DFT results

With vdW-DF-C09, we obtain for Ba1 Na2 Si1 Te4 (space group I4̄2m) (on the lattice of Na2BaSiSe4) a calculated minimum direct energy gap of 0.758 eV. With DFT (LDA), we obtain for Al1 Fe2 Si1 (space group P4/mmm) (-3.6% biaxial strain in the (100) plane, other dimensions held) a calculated energy gap of 0.00 eV. Calculations on As2 Ga3 P1 (space group I4̄m2) with DFT-PBEsol (remark: doubtful: two programs disagree under PBEsol) yield a lattice contribution to the c-axis thermal conductivity at room temperature of 25.22 W m-1 K-1. Calculations on Ir2 Y3 Zn1 (space group P4/mmm) (on the lattice of Y3Ir2Au) with DFT-r2SCAN yield a phonon-limited basal-plane resistivity at room temperature of 15.77 uOhm cm, a phonon contribution to the c-axis resistivity at room temperature of 24.49 uOhm cm and an electronic mean free path at room temperature of 12.23 nm. With MACE-MPA-0 (machine-learned potential), we obtain for Ge1 Ti1 (space group P2₁3) (remark: without LO-TO splitting) a highest-frequency Γ mode without LO–TO splitting of 276 cm⁻¹. Calculations on Mo2 N4 Ta1 W1 (space group Pmm2) with vdW-DF-cx yield a DOS within ~0.2 eV of EF of 0.472 states/eV per atom. With SOGGA, we obtain for Cd1 N2 Si1 (space group I4̄2d) (-1.2% biaxial strain in the (001) plane) (remark: without LO-TO splitting) a highest-frequency Γ mode without LO–TO splitting of 910 cm⁻¹. With HSE06+D3(BJ), we obtain for Br6 Ga2 Ra1 (space group R3) a C33 of 19.95 GPa, a C44 of 5.03 GPa and a Poisson's ratio (Hill) of 0.355.